When Na₄SeSO₈ (F222, orthorhombic) (uniaxially strained by -3.6% along [100], zero transverse strain) is calculated with r²SCAN+D3(BJ) (remark: doubtful), the hole mass (harmonic mean over directions) is 4.011 m_e.

When Sn$_2$OF$_2$ (C2/m) ((001) in-plane biaxial strain of -1%) is calculated with r²SCAN+rVV10 (remark: doubtful: the k-points may have missed a band edge, or a crossing of bands), the hole mass (harmonic mean over directions) is 0.686 m_e.

When HfZrO$_4$ (P2$_1$/m) ([001], [010] shear strain component = +3.38%) is calculated with DFT-PBE (remark: doubtful), the hole mass (harmonic mean over directions) is 1.587 m_e.

When cubic cesium silver indium chloride is calculated with DFT-PBEsol (remark: doubtful), the hole mass (harmonic mean over directions) is 0.617 m_e.